Computed values

Formula & Space group & Case & Method & Result \\
\hline
Hf$_2$Co$_{12}$P$_7$ & P$\bar{6}$, #174 & neutral Co vacancy defect (Vac$_\text{Co}$) (site 1 of 4), periodic cell with 42 atoms & GGA-PBEsol & DOS within ~0.4 eV of E$_F$ 0.736 states/eV per atom; near-E$_F$ spin polarization -10.85 %; net spin magnetic moment per cell 6.977 Bohr magnetons; largest single-site spin moment (m$_{max}$) 0.682 Bohr magnetons \\
MgAu$_5$Cu$_4$ & P4/mmm, #123 & neutral Cu on the Mg site (Cu$_\text{Mg}$), periodic cell with 40 atoms & GGA-PBEsol & DOS within ~0.4 eV of E$_F$ 0.292 states/eV per atom \\
body-centered cubic V & - & substitutional Ag (Ag$_\text{V}$), 1-in-54 replacement & HSE06 hybrid DFT & DOS within ~0.4 eV of E$_F$ 1.109 states/eV per atom \\
Cs$_2$AgPbCl$_6$ & I4/m, #87 & - & GGA-PBEsol & DOS within ~0.4 eV of E$_F$ 0.151 states/eV per atom \\
TaMoN & P4/nmm, #129 & Ta-site Ag (Ag$_\text{Ta}$), 1-in-8 replacement & HISS & DOS within ~0.4 eV of E$_F$ 0.207 states/eV per atom \\
Heusler Rh$_2$CuSn & Fm$\bar{3}$m, #225 & Rh-site Ru (Ru$_\text{Rh}$), 1-in-16 replacement & r²SCAN+SOC & DOS within ~0.4 eV of E$_F$ 0.531 states/eV per atom \\
theta-TaN & P$\bar{6}$m2, #187 & Ta-site Sc (Sc$_\text{Ta}$), 1-in-18 replacement & r²SCAN+SOC & DOS within ~0.4 eV of E$_F$ 0.260 states/eV per atom \\
Ti$_4$Cu$_2$O & Fd$\bar{3}$m, #227 & Cu-site Ni (Ni$_\text{Cu}$), 1-in-8 replacement & GGA-PBEsol & DOS within ~0.4 eV of E$_F$ 0.918 states/eV per atom; near-E$_F$ spin polarization -3.26 %; net spin magnetic moment per cell 2.596 Bohr magnetons; largest single-site spin moment (m$_{max}$) 0.186 Bohr magnetons \\
BaAlP$_2$O$_8$ & P$\bar{3}$m1, #164 & P-site Te (Te$_\text{P}$), dopant: Te, 25% & AM05 & DOS within ~0.4 eV of E$_F$ 0.392 states/eV per atom \\
Zr$_{10}$CrSb$_4$As & C2, #5 & neutral Sb interstitial (Sb$_\text{i}$), periodic cell with 32 atoms & MGGAC & DOS within ~0.4 eV of E$_F$ 0.687 states/eV per atom \\
Y3PSb2 & Fmmm & - & r2SCAN meta-GGA & DOS within ~0.4 eV of E$_F$ 0.103 states/eV per atom; isotropic shear modulus μ (Hill approximation) 45.26 GPa; Young's modulus (Voigt–Reuss–Hill average) 111.6 GPa; Poisson's ratio (Hill) 0.233; polycrystalline longitudinal sound velocity 4.891 km/s; v$_t$ (polycrystal) 2.887 km/s \\
HfZr6Ti5Fe2Se4 & Cm & - & AM05 & DOS within ~0.4 eV of E$_F$ 0.835 states/eV per atom \\
Mg$_3$Y$_3$IrPt$_2$ & P31m, #157 & neutral Ir interstitial (Ir$_\text{i}$), periodic cell with 27 atoms & HSE06 hybrid DFT & DOS within ~0.4 eV of E$_F$ 0.486 states/eV per atom \\
LaNiGe$_2$ & Pnma, #62 & - & GGA-PBEsol & DOS within ~0.4 eV of E$_F$ 0.413 states/eV per atom \\
Ti7Nb3Ga3Sb3 & P-62m & neutral Ti vacancy (15-fold site), 32-atom cell & r2SCAN meta-GGA & DOS within ~0.4 eV of E$_F$ 0.752 states/eV per atom \\
BaPd$_6$Ge$_4$ & P$\bar{6}$m2, #187 & Ge-site Si (Si$_\text{Ge}$) (9-fold site), 1-in-12 replacement & r²SCAN+SOC & DOS within ~0.4 eV of E$_F$ 0.414 states/eV per atom \\